Simulation summary

| Crystal | Symmetry | Method | Mean density of states in a window of roughly ±0.4 eV centred on EF [states/eV per atom] |
|---|---|---|---|
| Ca3 Sr1 Zn2 | P4mm | DFT (PBEsol) | 0.829 |